Computed values

We ran DFT (r2SCAN) on ZnInGaO$_{4}$ (R3m, No. 160) (assuming an ordered atomic arrangement) and found that its In self-force constant along the softest principal axis is 10.3 eV/Å².